First-principles data

Calculations on 4H-SnS2 (P63mc) with LDA (remark: doubtful: it includes the strain energy of another functional's geometry) yield an E − E(Fd-3m) of -5.02 meV atom⁻¹.